Computed values

When MoMnO$_{4}$ (space group No. 65) is calculated with PBEsol, the crystal density is 5.965 g/cc, the average nearest-neighbor distance is 1.905 Å, the cell length a is 6.424 Å, the unit-cell parameter b is 6.611 Å, the cell parameter along the c axis is 2.817 Å and the average distance from the Mo site to its 6 nearest neighbors is 1.972 Å. Experiment gives MoMnO4 (C2/m) a density of 4.05 g/cm³.